ZnCdMg2TeSe3 in Pmm2, no. 25 was studied in PBEsol+U, where its Mg2CdZnTe4–Mg2CdZnSe4 mixing energy (Pmm2 endmembers as reference) equals 9.154 meV/atom.